## K2AuAsS4 (space group P21/m)
r2SCAN+rVV10 results
density ρ: 3.79 g cm⁻³
decomposition energy ΔE_d (compound minus competing phases): -7 meV per atom
E_coh: 3.38 eV atom⁻¹

## triclinic As7In24PdSe48 (space group P1)
r2SCAN+rVV10 results
density ρ: 5.48 g cm⁻³
decomposition energy ΔE_d (compound minus competing phases): 45 meV per atom
E_coh: 3.24 eV atom⁻¹

## ZnHfN2 (space group P3m1)
r2SCAN results
density ρ: 9.37 g cm⁻³
decomposition energy ΔE_d (compound minus competing phases): -69 meV per atom
E_coh: 5.53 eV atom⁻¹

## monoclinic B2Hf4N6Zr3 (space group C2/m), non-spin-polarized
r2SCAN results
density ρ: 9.23 g cm⁻³
E_coh: 7.13 eV atom⁻¹
DOS at the Fermi level: 0.061 per eV per atom

## SrAuGa (space group Imm2)
r2SCAN+rVV10 results
density ρ: 8.38 g cm⁻³
decomposition energy ΔE_d (compound minus competing phases): -25 meV per atom
E_coh: 3.64 eV atom⁻¹
DOS at the Fermi level: 0.51 per eV per atom

## Ti4PdZn (space group P4/mmm)
r2SCAN results
density ρ: 6.29 g cm⁻³
decomposition energy ΔE_d (compound minus competing phases): -5 meV per atom
E_coh: 4.37 eV atom⁻¹
DOS at the Fermi level: 0.70 per eV per atom

## WC-type zirconium monotelluride
r2SCAN results
density ρ: 7.49 g cm⁻³
decomposition energy ΔE_d (compound minus competing phases): -27 meV per atom
E_coh: 5.01 eV atom⁻¹
DOS at the Fermi level: 0.12 per eV per atom

## orthorhombic Al6Cu4ThZn2 (space group Immm)
r2SCAN+rVV10 results
density ρ: 6.62 g cm⁻³
decomposition energy ΔE_d (compound minus competing phases): 6 meV per atom
E_coh: 4.05 eV atom⁻¹
DOS at the Fermi level: 0.24 per eV per atom

## monoclinic Ca2Pd6Sb (space group C2/m)
r2SCAN results
density ρ: 8.14 g cm⁻³
decomposition energy ΔE_d (compound minus competing phases): 31 meV per atom
E_coh: 4.12 eV atom⁻¹
DOS at the Fermi level: 0.45 per eV per atom

## cubic Hf3MgN4 (space group Pm-3m)
r2SCAN+rVV10 results
density ρ: 11.40 g cm⁻³
decomposition energy ΔE_d (compound minus competing phases): -17 meV per atom
E_coh: 7.04 eV atom⁻¹
DOS at the Fermi level: 0.14 per eV per atom

## cubic mercury chromium selenide (space group Fd-3m)
r2SCAN results
density ρ: 6.49 g cm⁻³
decomposition energy ΔE_d (compound minus competing phases): -31 meV per atom
E_coh: 3.21 eV atom⁻¹

## chalcopyrite LiInSe2 (space group I-42d)
r2SCAN results
density ρ: 4.41 g cm⁻³
decomposition energy ΔE_d (compound minus competing phases): -72 meV per atom
E_coh: 3.31 eV atom⁻¹
experimental value: LiInSe2 (orthorhombic, Pna21): density 4.47 g/cm³